Computed values

beryllium dibromide (Ibam), Li at the Be position (Li_{Be})
functional: r²SCAN+rVV10, against HSE06's band edges
dopant acceptor level above the VBM: 1.83 eV
deepest defect energy level (above the VBM or below the CBM, whichever is closer): 1.83 eV

MgBeTe2 (magnesium beryllium telluride) (Pna21), Li at the Be position (Li_{Be})
functional: r²SCAN+rVV10, against HSE06's band edges
dopant acceptor level above the VBM: 0.43 eV
deepest defect energy level (above the VBM or below the CBM, whichever is closer): 0.43 eV